| Compound | Space group | System | Method | Result |
|---|---|---|---|---|
| Ba2CoSeO6 | Fm-3m | - | DFT (PBEsol) | reflectance R at λ = 589 nm 37.61 %; index of refraction n for 589 nm light 1.669; optical constant k at λ = 589 nm 1.891; index of refraction n for 193 nm light 1.896; optical constant k at λ = 193 nm 0.599 |
| ordered MnClBr0.5I0.5 | Cm, #8 | magnetic ordering: UUD | rev-vdW-DF2 | maximum atom-resolved spin moment 4.407 μB; energy difference ΔE with respect to the FM-initialised solution -19.47 meV per Mn atom |
| BeCd3S2Se2 | R3m | - | PET-OMAD-S (machine-learned potential) | elastic modulus C44 16.20 GPa; isotropic Poisson ratio (VRH) 0.379; polycrystalline longitudinal elastic wave velocity vl 3.978 km s⁻¹; transverse elastic wave velocity in the polycrystal 1.755 km s⁻¹; ΘD (elastic) 205.6 K |
| Li2CdSiSe4 | Pmn21, #31 | - | MACE-MPA-0+D3(BJ) (machine-learned potential) | B0 39 GPa |